Calculated properties

InGaAlP₃(112̄0) slab in No. 156, film thickness 5.9 Å by HSE06@PBE => electron affinity 4.7 eV
CsBSe₃(001) slab in No. 14, film thickness 6.1 Å by HSE06@PBE => electron affinity 2.6 eV